Simulation summary

Task: estimate the the study of doping limits (r²SCAN+rVV10, against HSE06's band edges) result for Mg2Cd3Se5 (I-4m2).
Answer: n-type doping limit below the conduction-band bottom -0.57 eV and p-type doping limit above the valence-band top 0.10 eV

Q: What does r²SCAN give for triclinic Al7CoSi8O28 (P1)?
A: The bulk modulus is 142 GPa.

Task: estimate the r²SCAN result for orthorhombic Ir2Ca3Ge2 (Pbcm).
Answer: density 7.16 g/cm³, energy above competing phases -40 meV/atom, cohesive energy 4.80 eV/atom and states at Fermi level 0.32 per eV per atom

Task: estimate the HSE06 result for a neutral V_O center in beta-MoAg2O4.
Answer: change of the net moment by a vacancy 0.00 μB

Q: What does HSEsol give for orthorhombic ZrSrSe3 (Pnma)?
A: The computed least direct gap is 0.62 eV, the density is 5.49 g/cm³ and the energy above competing phases is 7 meV/atom.

Task: estimate the r²SCAN result for trigonal ZrLa4N4 (P-3m1) (non-spin-polarized).
Answer: shear modulus 25.9 GPa and Young's modulus 70.4 GPa

Task: estimate the r²SCAN result for cubic Ga2V3N (P4_132).
Answer: magnetic moment 0.0 μB per atom

Task: estimate the RPBE result for rhombohedral Dy3Se2(01-15) (R-3m).
Answer: adsorption energy of H by RPBE -1.10 eV

Q: What does HSE06 give for cubic Sc2MgO4 (Fd-3m)?
A: The computed least direct gap is 5.73 eV.

Task: estimate the r²SCAN+U result for monoclinic MnNiAg2O4 (P2/m).
Answer: density 6.93 g/cm³ and energy above competing phases -52 meV/atom

Q: What does HSE06 give for cubic ordered Cd0.25Zn0.75Te (P-43m)?
A: The computed least direct gap is 2.04 eV.

Q: What does r²SCAN, with faces that a learned potential relaxed and DFT didn't give for triclinic VBa4N4 (P-1)?
A: The formation energy of a 5 nm particle, from slabs that a learned potential relaxed and DFT didn't is -0.925 eV per atom.

Q: What does HSE06+D3 give for cubic N8H32TiTe3Br24 (Pm-3m)?
A: The computed band gap is 2.2 eV.

Q: What does r²SCAN+U give for monoclinic MoCaBaF7 (P2_1/c)?
A: The volume is 15 Å³ per atom.

Task: estimate the the study of doping limits (r²SCAN, against HSE06's band edges) result for monoclinic SnCdCu2TeSe3 (Cm).
Answer: p-type doping limit above the valence-band top 0.07 eV and n-type doping limit below the conduction-band bottom 0.01 eV

Q: What does r²SCAN give for orthorhombic In2Ag5(110) (Cccm)?
A: The work function is 4.3 eV.